{"compound": "Mg2Ir5AlB2", "space_group": "P4/mbm", "system": "(110) surface", "method": "DFT (r2SCAN)", "remark": "on (110), next to Ir", "r²SCAN co-adsorption energy of adjacent CO fragments [eV]": -0.46}